GGA-PBEsol gives the band of the antisymmetric deformation of CH3 bonded to Si (4 modes per cell) at the reacting site after the step O-H* + SiMe3(NEt2) → O-SiMe2(NEt2)* + CH4 on a-SiO2 with 4.1 surface OH sites per nm² (simulation cell of 1.5 nm²) (remark: such values missed their lab check in r2SCAN+rVV10; one small patch, and a learned potential made the glass; the product may have lower forms) a harmonic wavenumber (intensity-weighted mean) of 1377 cm-1.